We ran GFN1-xTB (tight binding) on HfGeSi4N8 (Pm, #6) and found that its shear modulus (Hill average) is 54.66 GPa, its Young's modulus (Hill average) is 141.6 GPa, its highest zone-centre vibration of the computed cell is 986.1 cm⁻¹, its energy of mixing from GeSi2N4 and HfSi2N4 in the Pm structure is -130.7 meV/atom, its Poisson's ratio (Hill average) is 0.295 and its longitudinal speed of sound in a polycrystal is 6.313 km/s.
When the (100) surface of NbWCr2N2 (P4/nmm) (7.5 Å film) is calculated with DFT-PBE (remark: doubtful), the work function is 4.28 eV.
When an AlGaInAs3(100) slab (Imm2, #44) (8.2 Å film) is calculated with PBE+D3, the electron affinity is 4.01 eV.
When a neutral Cd monovacancy in ZnCd2S3 (Imm2, #44) (30-atom cell, from the pure elements) is calculated with r²SCAN+D4 (remark: doubtful: it includes the strain energy of another functional's geometry), the formation energy is 4.58 eV.
When a neutral Pd-on-Pt antisite in L10 PdPt (under -0.5% of biaxial strain in the (001) plane, 32-atom cell, Pd-rich) is calculated with PBE+rVV10L (remark: doubtful: it includes the strain energy of another functional's geometry), the formation energy is -0.02 eV.
When a ZnMnTe2(001) slab (Pnnm, #58) (6.3 Å film) is calculated with DFT (LDA), the mean distance to the nearest neighbour is 2.574 Å, the distance between the film's outermost nuclei is 4.418 Å and the shortest distance between two atoms is 2.496 Å.
We ran DFT-PBEsol on a neutral C interstitial defect in Al9CuAgIr (P4mm, #99) (24-atom cell, from the pure elements) and found that its formation energy is 0.79 eV.
When a GePbCSn(11-20) slab (P3m1, #156) (8.1 Å film) is calculated with DFT-r2SCAN (remark: doubtful: it includes the strain energy of another functional's geometry), the surface energy is 0.52 J/m².
We ran DFT-r2SCAN on a neutral As-on-Ga antisite (site 2 of 4) in Ga4In3P5As2 (Cm, #8) (28-atom cell, from the pure elements) and found that its formation energy is 2.51 eV.
We ran DFT (LDA) on TiSnS4 (Imma) and found that its volume is 20.7 Å³ per atom.
When a neutral In monovacancy (site 2 of 4) in AlGaIn4As6 (P1, #1) (36-atom cell, from the pure elements) is calculated with PBE+D3 (remark: doubtful: it includes the strain energy of another functional's geometry), the formation energy is 2.47 eV.
We ran DFT-PBEsol on a baddeleyite-type TiO2(001) slab (7.4 Å film) and found that its mean distance to the nearest neighbour is 1.826 Å, its distance between the film's outermost nuclei is 6.789 Å and its shortest distance between two atoms is 1.780 Å.
We ran DFT-PBE on a PtSiS(001) slab (P213, #198) (5.8 Å film) and found that its mean distance to the nearest neighbour is 2.252 Å, its distance between the film's outermost nuclei is 4.099 Å and its shortest distance between two atoms is 2.193 Å.
When As replacing S (site 3 of 3) in W2S3Se (P3m1, #156) (1 in 12) is calculated with DFT (LDA) (remark: doubtful: it includes the strain energy of another functional's geometry), the substitution energy is 2.11 eV.
When a freestanding sheet of PtZr3SeS7 is calculated with DFT-r2SCAN, the mean distance to the nearest neighbour is 2.485 Å, the height between the outermost atoms is 3.081 Å, the lattice constant a is 7.280 Å, the lattice constant b is 12.53 Å, the mean distance from Pt to its 6 nearest neighbours is 2.466 Å and the mean distance from Zr to its 6 nearest neighbours is 2.583 Å.
When a WZ GaAs(10-10) slab (6.9 Å film) is calculated with DFT-PBEsol, the mean distance to the nearest neighbour is 2.421 Å, the distance between the film's outermost nuclei is 5.190 Å and the shortest distance between two atoms is 2.384 Å.
When In on a lattice site in diamond cubic Si (1 in 32) is calculated with MACE-MPA-0 (machine-learned potential), the substitution energy is 1.14 eV.
We ran DFT-PBEsol on a GeSi4C(11-20) slab (P3m1, #156) (5.4 Å film) and found that its mean distance to the nearest neighbour is 2.132 Å, its distance between the film's outermost nuclei is 4.596 Å and its shortest distance between two atoms is 1.586 Å.
When Sr replacing Na in monoclinic NaOH (1 in 16) is calculated with DFT-PBE (remark: doubtful: it includes the strain energy of another functional's geometry), the substitution energy is -1.01 eV.
When Pb replacing Li (site 2 of 3) in NbLi5O5 (C2/m, #12) (1 in 15) is calculated with DFT-PBEsol, the substitution energy is 4.52 eV.
We ran DFT-PBE on P replacing Te (site 3 of 4) in Cd5SeTe4 (Cm, #8) (1 in 12) and found that its lattice constant a is 15.23 Å, its lattice constant b is 4.577 Å, its lattice constant c is 11.22 Å, its mean distance from the doped site to its 4 nearest neighbours is 2.530 Å and its change in volume per atom is -2.341 %.
We ran DFT-PBE on Zn4Te2SeS (P-42m) and found that its longitudinal speed of sound in a polycrystal is 4.141 km/s, its transverse speed of sound in a polycrystal is 2.266 km/s and its elastic Debye temperature is 254.6 K.
We ran DFT-PBE on a neutral Nb interstitial in NbWTe4 (P-6m2) (24-atom cell, from the pure elements) (remark: doubtful: it includes the strain energy of another functional's geometry) and found that its formation energy is 1.37 eV.
We ran DFT-r2SCAN on Zn4Cd8Se3S5Te4 (P1, #1) and found that its formation energy is -0.71 eV per atom.